First-principles data

Within HSE06 on r²SCAN geometries, 4H-SiC (space group P6₃mc) in which Tl replaces 2.78% of the C atoms (1.3×10²¹ cm⁻³) (neutral dopant in a periodic supercell, hexagonal site with 4 Si neighbors, undoped r2SCAN lattice parameters, 3m site symmetry, without SOC) (remark: not checked against measurements; another form is close in energy, and other methods may prefer it) is found to have a computed mean energy of the lowest minority-channel dopant-induced gap band relative to the valence-band maximum of 1.43 eV, a computed E_IB,bottom − E_V for the lowest minority-spin impurity band in the gap of 1.28 eV, a computed top of the lowest minority-spin impurity band in the gap above the valence band edge of 1.46 eV, an occupancy of the lowest minority-spin impurity band in the band gap of 100 %, a Tl site-projected fraction of the lowest minority-channel impurity band in the gap of 31 % and a proportion of the lowest in-gap impurity band localised on the neighbours of Tl (minority spin) of 26 %.